Computed values

Formula & Symmetry & System & Method & Remark & Surface energy [J/m2] \\
\hline
Ca$_2$Ru$_2$Al$_2$B & C2/m, monoclinic & (001)-oriented surface & r²SCAN & - & 0.65 \\
ZnW$_6$O$_{12}$ & R$\bar{3}$, rhombohedral & (12$\bar{3}$2)-oriented surface & r²SCAN & - & 2.24 \\
YInAl$_2$O$_6$ & Pmc2$_1$, orthorhombic & (001)-oriented surface & r²SCAN & - & 1.61 \\
LaZn$_3$As$_3$ & Cm, monoclinic & (001)-oriented surface & r²SCAN & - & 0.22 \\
BaMo$_3$N$_6$ & P$\bar{6}$2m, hexagonal & (11$\bar{2}$2)-oriented surface & r²SCAN & perhaps lowered by a distortion & 0.42 \\
Ni$_3$CuZn$_4$ & Pmm2, orthorhombic & (121)-oriented surface, non-spin-polarized & r²SCAN & - & 1.65 \\
K3Cr2V2F13 & I4/mmm & (114) surface & r²SCAN & - & 0.30 \\
pyrochlore Pt$_2$In$_2$O$_7$ & - & (211)-oriented surface & r²SCAN & may be polar & 2.16 \\